Calculations on a film of K(110) (Im-3m) on Bi$_{2}$Se$_{3}$O$_{10}$(11-1) (C2/c), lattice match 2 with r2SCAN+rVV10 yield a shortest nearest-neighbour distance across the interface of 2.48 Å and an interface dipole of -1.22 eV.

Calculations on the Fe$_{3}$Ge/SiGe(110) interface with r2SCAN with HSE06 band edges yield a barrier height Φ$_{Bn}$ of 0.563 eV and a barrier height Φ$_{Bp}$ of 0.471 eV.

With r2SCAN+rVV10 with HSE06 band edges, we obtain for BeTe(110) (F-43m) with an Al(110) (Fm-3m) overlayer (remark: this method failed a lab check: a barrier's change between two metals on one substrate) a barrier height Φ$_{Bn}$ of 1.45 eV and a barrier height Φ$_{Bp}$ of 0.930 eV.

Calculations on 4H-SiC covered by a-MgO$_{0.61}$N$_{0.26}$ with dielectric-dependent PBE0 (remark: a learned potential made the glass) yield a calculated energy gap of the insulator of 3.25 eV.

Calculations on Pm-3m LaB6(111) on P63/mmc MgMoN2(10-10), fit 2 with r2SCAN+rVV10 with HSE06 band edges (remark: this method failed a lab check: a barrier's change between two metals on one substrate) yield a barrier height Φ$_{Bn}$ of 1.37 eV and a barrier height Φ$_{Bp}$ of -0.0881 eV.

Calculations on R-3m KPrO2(0001) on R-3m Bi2Te3(0001) with r2SCAN+rVV10 yield an ideal work of separation of 0.264 J/m2, a shortest nearest-neighbour distance across the interface of 3.57 Å and an interface dipole of -2.16 eV.

Calculations on a film of PtCoO$_{2}$(01-12) (R-3m) on SiGe(110) (F-43m) with r2SCAN+rVV10 yield a shortest nearest-neighbour distance across the interface of 1.73 Å and an interface dipole of 0.363 eV.

With r2SCAN+rVV10, we obtain for a film of IrO$_{2}$(100) (P4$_{2}$/mnm) on ZrO$_{2}$(100) (P4$_{2}$/nmc) (remark: this method failed a lab check: work of separation) an ideal work of separation of 2.16 J/m2.

Calculations on the trigonal Al$_{2}$Ge$_{2}$Tb(10-13) surface (P-3m1) with r2SCAN yield a work function φ of 4.13 eV.

With r2SCAN+rVV10, we obtain for a film of KPrO$_{2}$(10-14) (R-3m) on SrNb$_{2}$O$_{6}$(010) (P2$_{1}$/c) an ideal work of separation of 1.15 J/m2, a shortest nearest-neighbour distance across the interface of 2.03 Å and an interface dipole of -2.21 eV.

Calculations on a film of ZrSi$_{2}$(010) (Cmcm) on Nb$_{3}$Ge(100) (Pm-3n) with r2SCAN+rVV10 yield an ideal work of separation of 4.34 J/m2, a shortest nearest-neighbour distance across the interface of 2.55 Å and a work function difference (ZrSi$_{2}$ minus Nb$_{3}$Ge) of 1.78 eV.

With r2SCAN+rVV10, we obtain for a film of HoAs(100) (Fm-3m) on BaB$_{2}$O$_{4}$(11-20) (R3c) a shortest nearest-neighbour distance across the interface of 2.16 Å and an interface dipole of 2.05 eV.